First-principles data

NaSrB12 (space group Fm-3m) / r2SCAN / density: 2.76 g/cm3 / energy above the lowest-energy combination of other phases: 6 meV atom⁻¹ / E<sub>coh</sub>: 5.80 eV/atom / Fermi-level density of states: 0.11 per eV per atom
Pt<sub>3</sub>Bi<sub>4</sub>Te<sub>2</sub> (space group P31m, #157) / r2SCAN+rVV10 / density: 11.73 g/cm3 / energy above the lowest-energy combination of other phases: 26 meV atom⁻¹ / E<sub>coh</sub>: 4.00 eV/atom / Fermi-level density of states: 0.38 per eV per atom